DFT results

formula & system & method & electron effective mass [m₀] \\
\hline
t-ZrO₂ & +0.75% shear, axes [100] and [001] & r²SCAN & 0.83 \\